Calculated properties

formula  method  remark  result
Tl/SiGe(100) Schottky contact  r²SCAN with HSE06 band edges  -  Schottky barrier to the valence band 0.17 eV
amorphous Al0.8Zr0.2O1.37N0.15/GaN heterojunction  r²SCAN with hybrid band edges  a learned potential made the glass; this method missed its lab check  valence band offset Ev(GaN) − Ev(Al0.8Zr0.2O1.37N0.15) 0.99 eV
SrMg2Bi2(0001) (P-3m1) with a Sc3InN(111) (Pm-3m) overlayer  r²SCAN+rVV10 with HSE06 band edges  this method failed a lab check: a barrier's change between two metals on one substrate  Schottky barrier to the valence band 0.01 eV
I4/mmm MoSi2(001) on R3m GeTe(11-20)  r²SCAN+rVV10 with HSE06 band edges  this method failed a lab check: a barrier's change between two metals on one substrate  Schottky barrier to the valence band -0.06 eV
LaAsTe(001) (Pnma) with a NiSb(10-11) (P6_3/mmc) overlayer  r²SCAN+rVV10 with HSE06 band edges  this method failed a lab check: a barrier's change between two metals on one substrate  Schottky barrier to the valence band 0.20 eV
SrMg2Bi2(0001) (P-3m1) with a TiRu(111) (Pm-3m) overlayer  r²SCAN+rVV10 with HSE06 band edges  this method failed a lab check: a barrier's change between two metals on one substrate  Schottky barrier to the valence band 0.01 eV
amorphous Ti0.8Si0.2O1.71N0.19 on GaN  r²SCAN with hybrid band edges  a learned potential made the glass; this method missed its lab check  valence band offset Ev(GaN) − Ev(Ti0.8Si0.2O1.71N0.19) 0.68 eV
epitaxial BaTiO3/Ge(100) heterojunction, with 0 added O atoms  r²SCAN with dielectric-dependent hybrid r²SCAN band edges  this method failed its lab check  valence band offset Ev(Ge) − Ev(BaTiO3) 3.08 eV; Ec(BaTiO3) − Ev(Ge) 1.02 eV